Calculated properties

Formula & Case & Theory & Remark & Result \\
\hline
gaseous Ta(iPr)Cl4 & name: tetrachloro(isopropyl)tantalum & ωB97M-V//ωB97X-D3(BJ) & not checked against measurements & vertical ionization energy 10.00 eV; adiabatic ionization energy (AIE) 8.44 eV; EA_v 1.99 eV; adiabatic electron affinity EA_ad 2.29 eV; vertical detachment energy (VDE) of the anion 2.56 eV \\
gaseous GaMe2(NEtMe) & name: (ethylmethylamido)dimethylgallium & r2SCAN-D4//ωB97X-D3(BJ) & this method's mean absolute error is over its lab check's limit & vertical ionization energy 7.60 eV \\